First-principles data

| compound | system | method | remark | result |
|---|---|---|---|---|
| gaseous Se(NEt2)(OH) | name: (diethylamido)(hydroxo)selenium | binary-encounter-Bethe (BEB) theory on G0W0 levels//ωB97X-D3(BJ) | this method missed its lab check | peak total electron-impact ionization cross section 20.5 Å² |
| gaseous PF3 | name: phosphorus trifluoride | binary-encounter-Bethe (BEB) theory on G0W0 levels//ωB97X-D3(BJ) | this method missed its lab check | peak total electron-impact ionization cross section 6.01 Å² |
| gaseous P2H4 | name: diphosphane | binary-encounter-Bethe (BEB) theory on Hartree-Fock orbitals with an ωB97M-V threshold | this method missed its lab check | peak total electron-impact ionization cross section 8.90 Å² |
| gaseous Mo(O2CH)3 | name: tris(formato)molybdenum | binary-encounter-Bethe (BEB) theory on G0W0 levels//ωB97X-D3(BJ) | not checked against measurements | peak total electron-impact ionization cross section 20.1 Å²; electron energy at the peak of the ionization cross section 92 eV |
| gaseous MoO2Cl2(AsH3) | name: (arsine)dichlorodioxomolybdenum | binary-encounter-Bethe (BEB) theory on G0W0 levels//ωB97X-D3(BJ) | not checked against measurements | peak total electron-impact ionization cross section 18.9 Å²; electron energy at the peak of the ionization cross section 74 eV |
| gaseous IrCp(py) | name: (cyclopentadienyl)(pyridine)iridium | binary-encounter-Bethe (BEB) theory on G0W0 levels//ωB97X-D3(BJ) | not checked against measurements | peak total electron-impact ionization cross section 34.0 Å²; electron energy at the peak of the ionization cross section 71 eV |
| gaseous InCl(NH2)2 | name: diamidochloroindium | binary-encounter-Bethe (BEB) theory on Hartree-Fock orbitals with an ωB97M-V threshold | this method missed its lab check | peak total electron-impact ionization cross section 11.9 Å² |
| gaseous PH2(NiPr2) | name: (diisopropylamino)phosphine | binary-encounter-Bethe (BEB) theory on Hartree-Fock orbitals with an ωB97M-V threshold | this method missed its lab check | peak total electron-impact ionization cross section 22.1 Å² |